{"formula": "KAlZr2O6", "sg": "Fm-3m, #225", "xc": "TPSS", "DOS near E_F (about ±0.2 eV) [states/eV per atom]": 0.464}
{"formula": "Zn3Ga2O6", "sg": "R3m", "xc": "MACE-MPA-0 (machine-learned potential)", "shear modulus (VRH average) [GPa]": 46.51, "Young's modulus (Voigt–Reuss–Hill average) [GPa]": 126.5, "elastic stiffness coefficient c11 [GPa]": 213.1, "elastic stiffness coefficient c12 [GPa]": 140.9, "elastic stiffness coefficient c13 [GPa]": 97.05, "elastic stiffness coefficient c33 [GPa]": 258.9}
{"formula": "PbFe2SnO6", "sg": "Fm-3m, #225", "xc": "DFT (LDA)", "DOS near E_F (about ±0.2 eV) [states/eV per atom]": 0.369, "degree of spin polarisation around E_F [%]": 6.39, "largest single-site spin moment (m_max) [μB]": 2.908}
{"formula": "In2S2Te", "sg": "I4/mmm", "xc": "AM05+SOC", "DOS near E_F (about ±0.2 eV) [states/eV per atom]": 0.758}